Computed values

With hybrid DFT (HSE06), we obtain for Al5GaN5As (P1, No. 1) ((001) plane strained biaxially by +1.2%) a calculated smallest direct gap of 1.873 eV, a hole mass (harmonic mean over directions) of 0.716 m_e, an energy relative to the unstrained cell of 3.210 meV/atom and a mean in-plane stress, positive in tension of 3.495 GPa.
With r2SCAN+SOC, we obtain for Pb3Zn2S2Te3 (Imm2, No. 44) (remark: doubtful: it includes the strain energy of another functional's geometry) a formation energy of -0.36 eV per atom.
Calculations on Ba3CoV2O9 (P-3m1, No. 164) (at the lattice parameters of Ba3CoNb2O9) with DFT (r2SCAN) yield a magnetic moment of 0.20 μB per atom.
Calculations on GaS (Cmcm, No. 63) with r2SCAN+D3(BJ) yield a hole mass (harmonic mean over directions) of 0.482 m_e.
Calculations on Co6NiSn2Si2 (P3m1, No. 156) with DFT (r2SCAN) yield a density of 8.372 g/cm³, a mean distance to the nearest neighbour of 2.381 Å, a lattice constant a of 3.965 Å, a lattice constant c of 10.28 Å and a mean distance from the Sn site to its first shell of neighbours of 2.664 Å.
Calculations on Ce2CuRuSi2 (P-4m2) with DFT (PBEsol) yield a volume of 18.5 Å³ per atom.
With hybrid DFT (HSE06), we obtain for TiMnO4 (P2_1/c, No. 14) ((001) plane strained biaxially by +2%) a calculated band gap of 1.96 eV.
Calculations on Cu6SnO8 (Fm-3m, No. 225) (external pressure of 6 GPa) with DFT (r2SCAN) yield a density of states within about 0.4 eV of the Fermi level of 0.419 states/eV per atom.
Calculations on Na3SbTe4 (I-43m) with PBEsol+D3(BJ) yield a formation energy of -0.48 eV per atom.
With DFT (r2SCAN), we obtain for CaLaAlS4 (P2_1/m, No. 11) a volume of 23.6 Å³ per atom.
Calculations on RbAg3Br6 (Cmmm, No. 65) with PET-MAD-S 1.6 (machine-learned potential) yield a formation energy of -0.80 eV per atom.
Calculations on Ir3Fe3Pd (Cmcm, No. 63) (external pressure of 3 GPa) with PET-OMat-S (machine-learned potential) yield a volume of 12.8 Å³ per atom.
Calculations on Ni3Fe3Cu2 (Cmmm, No. 65) with DFT (r2SCAN) yield a density of states within about 0.2 eV of the Fermi level of 0.633 states/eV per atom, a spin polarisation near the Fermi level of -57.43 % and a largest spin moment on one atom of 3.095 μB.
Calculations on KHgCl3 (Pm-3m, No. 221) with DFT (PBEsol) yield a calculated band gap of 0.00 eV.
With MS2, we obtain for In3Al2B3P8 (P222, No. 16) ((010) plane strained biaxially by +2%) an electron effective mass of 0.31 electron masses.
Calculations on MgCd5Se6 (C222, No. 21) with DFT (LDA) yield a hole mass (harmonic mean over directions) of 0.188 m_e.